{"compound": "Sc5InN6", "space_group": "P-3m1", "method": "DFT (PBEsol)", "remark": "doubtful: the gap is so narrow that the bands may be inverted", "electron band mass [mₑ]": 0.33}
{"compound": "AgCu2Al", "space_group": "F-43m", "method": "DFT (PBEsol)", "density of electronic states g(E) within roughly 0.2 eV on either side of the Fermi level [states/eV per atom]": 0.265, "avg. Fermi velocity vF [10⁵ m/s]": 12.35, "elastic stiffness constant C11 [GPa]": 137.8, "elastic stiffness constant C12 [GPa]": 138.8, "elastic stiffness constant C44 [GPa]": 80.83}
{"compound": "ordered Hf0.25Ti0.75O2", "space_group": "Cmmm", "system": "under biaxial strain of +3% in the (100) plane", "method": "GLLB-SC", "hole eff. mass (directional harmonic avg.) [mₑ]": 2.509}
{"compound": "SnCSi2S8", "space_group": "P3m1", "method": "DFT (PBEsol)", "volume per atom [A^3/atom]": 41.5}
{"compound": "ordered Mg0.5Zn0.5O", "space_group": "Cm", "system": "under biaxial strain of -1% in the (010) plane", "method": "HSE06@PBE", "theoretical Eg [eV]": 3.67, "experimental value": "Mg0.5Zn0.5O (alloy): band gap 4.5 eV (film)"}
{"compound": "YAlO3", "space_group": "I4/mcm", "method": "r2SCAN meta-GGA", "theoretical min. direct gap [eV]": 4.248}
{"compound": "ordered GaTe0.5Se0.5", "space_group": "R3m", "method": "PBE+D3(BJ)", "remark": "without LO-TO splitting", "ω_max(Γ) [cm⁻¹]": 292}
{"compound": "Ge6S5Se", "space_group": "P-3m1", "method": "PET-OMAD-S (machine-learned potential)", "elastic stiffness constant C44 [GPa]": 60.90}